First-principles data

4H-SiC (space group P63mc), F on C's site, 4H polytype, charge +2, spin 1/2, on the quasi-cubic site of C, about Cs symmetry, nucleus: Si with 3 C at 1.82 to 1.84 Å, with the most spin, mean of 2 alike by HSE (remark: this charge is never the stable one; the isotropic part lacks core polarization) → isotropic HFCC of ²⁹Si -96.7 MHz, anisotropic HF interaction constant b for ²⁹Si (defined by A∥ = a + 2b) -31.4 MHz
c-Si, pair made of interstitial oxygen and interstitial nitrogen, charge 0, spin 1/2, about Cs symmetry, nucleus: Si with 1 O at 1.64 Å, 1 N at 1.74 Å and 2 Si at 2.32 to 2.33 Å, 2.94 Å from the atom with the most spin by PBEsol on HSE06 geometries (remark: this charge is never the stable one; the isotropic part lacks core polarization) → isotropic HFCC of ²⁹Si -30.6 MHz, anisotropic HF interaction constant b for ²⁹Si (defined by A∥ = a + 2b) -1.55 MHz
beta-Si3N4 (space group P63/m), manganese atom occupying a silicon lattice site, charge +1, spin 1, about Cs symmetry, nucleus: Si with 4 N at 1.72 to 1.75 Å, 2.95 Å from the atom with the most spin, mean of 2 alike by PBEsol on HSE06 geometries (remark: the isotropic part lacks core polarization) → isotropic HFCC of ²⁹Si -7.93 MHz, anisotropic HF interaction constant b for ²⁹Si (defined by A∥ = a + 2b) -1.14 MHz
sinoite (Si2N2O), pair made of a nitrogen vacancy defect and a boron atom occupying a silicon lattice site, charge -1, spin 1/2, about C1 symmetry, nucleus: Si with 1 O at 1.68 Å, 2 N at 1.81 to 1.83 Å and 1 Si at 2.48 Å, 2.92 Å from the atom with the most spin by r²SCAN on HSE06 geometries (remark: this charge is never the stable one; the isotropic part lacks core polarization) → isotropic HFCC of ²⁹Si -166 MHz, anisotropic HF interaction constant b for ²⁹Si (defined by A∥ = a + 2b) -20.8 MHz
alpha-quartz SiO2 (space group P3221), interstitial B, charge +2, spin 1/2, about C1 symmetry, nucleus: Si with 4 O at 1.56 to 1.71 Å and 1 B at 2.33 Å, 2.33 Å from the atom with the most spin by HSE (remark: this charge is never the stable one; the isotropic part lacks core polarization) → isotropic HFCC of ²⁹Si -9.91 MHz, anisotropic HF interaction constant b for ²⁹Si (defined by A∥ = a + 2b) -0.54 MHz
zinc-blende Si0.5Ge0.5, interstitial iron, an ordered alloy, charge 0, spin 1, about Td symmetry, nucleus: Si with 4 Ge at 2.40 Å, 6.05 Å from the atom with the most spin, mean of 12 alike by DD-PBE0 on HSE06 geometries (remark: the isotropic part lacks core polarization) → isotropic HFCC of ²⁹Si 0.62 MHz, anisotropic HF interaction constant b for ²⁹Si (defined by A∥ = a + 2b) 0.00 MHz